{"formula": "trigonal Mg6S5Se", "sg": "P3m1, #156", "case": "-1% biaxial strain parallel to (10-10)", "xc": "SevenNet-0 (machine-learned potential)", "strain energy Es [meV per atom]": 1.247, "mean in-plane stress (negative in compression) [GPa]": -0.840}